Calculated properties

Calculations on TiNI (P4/nmm) with rVV10 yield a formation energy of -1.19 eV/atom.
Calculations on Cu10InSn (C2/m) with BEEF-vdW yield a formation energy of 0.03 eV/atom.
Calculations on BaSiSe3 (C2/m) with MACE-MPA-0 (machine-learned potential) yield a formation energy of -1.13 eV/atom.
With MS1, we obtain for orthorhombic Ru2AlNi (#25) (remark: doubtful: it includes the strain energy of another functional's geometry) a formation energy of -0.23 eV/atom.
Calculations on Ru3RhAl4 (Cmmm) with SCAN (remark: doubtful: it includes the strain energy of another functional's geometry) yield a formation energy of -0.99 eV/atom.
With PBEsol, we obtain for trigonal MgZnTe2 (#162) a formation energy of -0.46 eV/atom.
With optB88-vdW, we obtain for Y2HfGa5 (I4mm) (remark: doubtful: it includes the strain energy of another functional's geometry) a formation energy of -0.52 eV/atom.
With r2SCAN+D3(BJ)-ATM+SOC, we obtain for WRu2In (P4/mmm) a formation energy of -0.01 eV/atom.